Simulation summary

Crystal & Case & Theory & Remark & O 1s binding energy (referenced to the vacuum level of the adsorbate-free surface, calibrated to one measured line) [eV] & XPS chemical shift of O 1s from the substrate component [eV] \\
\hline
(101)-oriented α-cristobalite SiO₂ with a single-silanol surface concentration of 4.9 × 10¹⁴ cm⁻² & surface O atom (bonded to H and Si, and to V of the adsorbate; level with the adsorbate-free surface's top heavy atom) beside the adsorbed product of the step O-VO(OiPr)2* + H → O-VO(OiPr)* + iPrOH (earlier: VO(OiPr)3 binds at O-H and loses OiPr as iPrOH), adsorbed at an areal density of 0.61/nm² & PBEsol ΔSCF on r2SCAN+rVV10 geometries & its lab check passed, but had no case like this; the product may have lower forms & 539.61 & 1.67 \\
bare monoclinic HfO2(001) & surface O atom (bonded to 2 Hf, and to Ta of the adsorbate; 0.2 Å above the adsorbate-free surface's top heavy atom; one of 2 alike) beside reacted TaCl5 (split into Cl4Ta (on Hf and O) and Cl (on Hf)), coverage 0.95 per nm² & HSE06 ΔSCF on r2SCAN+rVV10 geometries & its lab check passed, but had no case like this; the surface is metastable, as it has a lower form; other products may be lower & 536.03 & -0.02 \\